Calculations on the (100) surface plane of BaAuAl2Ge (I4mm, #107) (6.6 Å film) with DFT-r2SCAN yield a density of states within about 0.2 eV of the Fermi level of 0.436 states/eV per atom.